Calculated properties

AsCHfTi (space group No. 187) | r2SCAN | cell volume per atom 14.6 Å^3/atom
Mg2LuAg intermetallic (space group No. 216) | rev-vdW-DF2 | cell volume per atom 21.6 Å^3/atom